Computed values

PW91 gives PtCoOSe (space group No. 160) (+2.25% uniaxial strain along [1-100], other dimensions held) a mean Fermi velocity of 2.807 10⁵ m/s, an energy relative to the unstrained cell of 3.542 meV/atom and a uniaxial stress, positive in tension of 3.359 GPa.
PBE predicts that Hf2GeSiO8 (space group C2) has a lowest optical phonon at the zone centre (negative if imaginary) of -64.46 cm⁻¹.
PET-OMAD-S+D3(BJ) (machine-learned potential) predicts that wurtzite indium phosphide (space group No. 186) has an elastic constant C44 of 26.40 GPa, a Poisson's ratio (Hill average) of 0.310, a Vickers hardness (empirical estimate) of 4.564 GPa, a longitudinal speed of sound in a polycrystal of 4.736 km/s, a transverse speed of sound in a polycrystal of 2.483 km/s and an elastic Debye temperature of 283.9 K. In the lab, InP (F-43m) shows a longitudinal speed of sound of 5.13 km/s and a transverse speed of sound of 3.08 km/s. In the lab, InP (zincblende, F-43m) shows a Poisson's ratio of 0.369 (300 K, stress and strain within {111} plane; derived from measured elastic constants, ultrasonic wave velocity), a Knoop hardness of 535 kgf/mm², or 5.25 GPa (300 K) and a Debye temperature of 321 K (0 K).
PET-OMAD-S (machine-learned potential) gives Mg<sub>5</sub>Pb (space group No. 155) a formation energy of 0.0 eV per atom.
MACE-MPA-0 (machine-learned potential) predicts that YGa<sub>5</sub>N<sub>6</sub> (space group No. 8) has a volume of 13 Å³ per atom.
PBEsol gives MgCoO2 (space group R-3m) (at 6 GPa) a density of states at the Fermi level of 0.635 states/eV per atom, a mean Fermi velocity of 1.522 10⁵ m/s, a spin polarisation near the Fermi level of -100 % and a largest spin moment on one atom of 2.493 μB.
MACE-MPA-0 (machine-learned potential) predicts that a 2D slab of ZrVAs<sub>2</sub>Cl<sub>2</sub> has a formation energy of -0.8 eV per atom.
PBE+D3(BJ) gives SiPCl (space group No. 1) (remark: doubtful: it relaxed to a cell whose proportions differ from the given one's by over 8%) an electron effective mass of 0.93 electron masses.
PBEsol predicts that ZrNbN<sub>2</sub> (space group No. 123) has a volume of 11 Å³ per atom.
PBE predicts that ordered W<sub>0.75</sub>Mo<sub>0.25</sub>O<sub>3</sub> (space group No. 25) (remark: doubtful: it includes the strain energy of another functional's geometry) has a formation energy of -2.1 eV per atom.
PBEsol predicts that ordered GaP<sub>0.4</sub>As<sub>0.4</sub>Sb<sub>0.2</sub> (space group No. 8) (+2% biaxial strain in the (001) plane) has a volume of 23 Å³ per atom.
rev-vdW-DF2 gives WTaSSe<sub>3</sub> (space group No. 156) a formation energy of -0.8 eV per atom.
PET-MAD-S 1.6 (machine-learned potential) gives CdAl (space group No. 166) (remark: doubtful: it relaxed to a cell whose proportions differ from the given one's by over 8%) a lowest optical phonon at the zone centre (negative if imaginary) of 88.76 cm⁻¹.
PBE+D3(BJ) gives ordered MoS<sub>0.75</sub>Se<sub>1.25</sub> (space group No. 6) (-1% uniaxial strain along [100]) a longest distance from S to its first shell of neighbours of 2.404 Å and a mean transverse strain of 0.191 %.
SevenNet-0 (machine-learned potential) gives NiGaAs (space group No. 216) a formation energy of -0.3 eV per atom.
PBE gives ordered W<sub>0.5</sub>Mo<sub>0.5</sub>N (space group No. 156) a theoretical band gap of 0.0 eV.